TaSi₅Ge₆ (space group #115), neutral Si antisite on the Ge site (site 1 of 3), supercell size: 24 atoms; DFT (PBEsol); mean outward shift of the defect site's first shell of neighbours: -0.045 Å; largest shift of a host atom: 0.378 Å